Computed values

According to r2SCAN meta-GGA, orthorhombic Cu3Al [Pnma] has a Cu 3d orbital occupancy per atom of 9.8, a barycentre of the filled part of the Cu 3d band referenced to the Fermi energy of -3.43 eV, an Al 3p orbital occupancy per atom of 2.8 and a barycentre of the filled part of the Al 3p band referenced to the Fermi energy of -4.21 eV.